Crystal & Space group & Method & Result & expt. \\
\hline
Ru2Cu7Al3 & P3m1 & PBEsol & second-order elastic constant C33 311.5 GPa; second-order elastic constant C44 26.99 GPa; Poisson's ratio (Hill) 0.387 & - \\
RuPb2 & I4/mcm & HSE06 & second-order elastic constant C33 166.5 GPa; second-order elastic constant C44 36.28 GPa; maximum zone-centre vibrational frequency of the computational cell 186.8 cm-1; Poisson's ratio (Hill) 0.309; longitudinal wave speed c_L in a polycrystal 3.514 km s⁻¹; transverse acoustic velocity v_T in polycrystalline form 1.846 km s⁻¹ & - \\
Hf4MoPd3 & P4/mmm & PBEsol & second-order elastic constant C33 210.8 GPa; second-order elastic constant C44 52.23 GPa; Poisson's ratio (Hill) 0.378; longitudinal wave speed c_L in a polycrystal 4.111 km s⁻¹; transverse acoustic velocity v_T in polycrystalline form 1.820 km s⁻¹; Debye temperature (elastic) 234.6 K & - \\
Pd4Si & P4/nbm & PBEsol & second-order elastic constant C33 228.2 GPa; second-order elastic constant C44 28.62 GPa; Poisson's ratio (Hill) 0.398; longitudinal wave speed c_L in a polycrystal 4.829 km s⁻¹; transverse acoustic velocity v_T in polycrystalline form 1.990 km s⁻¹; Debye temperature (elastic) 273.6 K & Pd4Si (amorphous): Poisson's ratio 0.41 \\
HfNb3Mo2N6 & P3m1 & PBEsol & second-order elastic constant C33 602.1 GPa; second-order elastic constant C44 133.5 GPa; Poisson's ratio (Hill) 0.288 & - \\
Sc4TiIn5 & P4/mmm & PBEsol & second-order elastic constant C33 124.2 GPa; second-order elastic constant C44 67.74 GPa; maximum local spin moment 0.354 μ_B; Poisson's ratio (Hill) 0.256; longitudinal wave speed c_L in a polycrystal 4.728 km s⁻¹; transverse acoustic velocity v_T in polycrystalline form 2.709 km s⁻¹ & - \\
Zr6Al2P & P-62m & HSE06 & second-order elastic constant C33 151.0 GPa; second-order elastic constant C44 91.55 GPa; Poisson's ratio (Hill) 0.285; longitudinal wave speed c_L in a polycrystal 6.004 km s⁻¹; transverse acoustic velocity v_T in polycrystalline form 3.290 km s⁻¹; Debye temperature (elastic) 400.4 K & - \\
HfPd5Al & P4/mmm & PBEsol & second-order elastic constant C33 245.2 GPa; second-order elastic constant C44 84.28 GPa; Poisson's ratio (Hill) 0.314 & - \\